DFT (r2SCAN) gives a Zn atom (bonded to 3 O; to 4 O without the defect; 2.94 Å from the defect) at interstitial H (charge -1; as a hydroxyl; nearest metals Ga at 2.3 Å, Zn at 2.6 Å, In at 2.8 Å, In at 2.8 Å and Zn at 2.9 Å) in low-density amorphous InGaZnO$_4$ (5.53 g/cm³) (remark: not checked against measurements; a learned potential made the glass; it may ionize in a larger cell; metals trap two of the electrons, and in HSE06 such forms are almost never as stable as charge +1; includes a lasting rearrangement of the glass; without the cell's charged background, about 0.2 eV higher per unit of positive charge; with the core hole its sign may differ) a Zn 1s XPS binding energy shift (initial-state approximation) referenced to the mean of all Zn sites in the defect-free film of 0.34 eV and a change in the atom's initial-state Zn 1s binding energy on introducing the defect of 0.39 eV.